1. gaseous Sn(hmds)(OH)⁻, doublet, anion of: (bis(trimethylsilyl)amido)(hydroxo)tin: ωB97X-D3(BJ) Sn-N distance 2.206 Å, Sn-O distance 2.077 Å, N-Sn-O angle 92 degrees